Compound, Symmetry, Theory, Excess of the least direct gap over the band gap by DD-r2SCANH [eV]
C4S2F12, P21/c, DD-r²SCANH, 0.00
RbNaPbO3, Cmcm, DD-r²SCANH with spin-orbit coupling, 0.00
Mg3V2O8, Cmce, DD-r²SCANH, 0.01
Li6Sn2O7, P-1, DD-r²SCANH with spin-orbit coupling, 0.00
Cu2MgSiSeS3, Pmn21, DD-r²SCANH with spin-orbit coupling, 0.00
Ca2GaSbS5, Pnma, DD-r²SCANH with spin-orbit coupling, 0.12
SeI2, P42/mnm, DD-r²SCANH with spin-orbit coupling, 0.21
AgMg2AlSe4, I-42m, DD-r²SCANH with spin-orbit coupling, 0.00
Ba2AlSbS5, Pnma, DD-r²SCANH with spin-orbit coupling, 0.20
HfSiO4, I41/amd, DD-r²SCANH with spin-orbit coupling, 0.40
tetragonal YPO4, -, DD-r²SCANH with spin-orbit coupling, 0.16
CuCd2GaTe4, I-42m, DD-r²SCANH with spin-orbit coupling, 0.00